{"formula": "silver cobalt fluoride AgCoF5", "sg": "C2/c", "xc": "r2SCAN+U", "net magnetic moment μ [μ_B/atom]": 0.00}
{"formula": "potassium sodium nickel fluoride KNaNi2F6", "sg": "Fm-3m", "xc": "r2SCAN+U", "mass density [g/cc]": 3.86, "energy relative to competing phases [meV per atom]": 37}
{"formula": "beryllium silicon nitride", "sg": "Pmc2_1", "xc": "DFT-HSE06", "calculated smallest direct gap [eV]": 5.77}
{"formula": "padmaite (BiPdSe)", "xc": "DFT-r2SCAN", "calculated E_g [eV]": 0.00, "experiment": "band gap = 0 eV (a metal, no gap)"}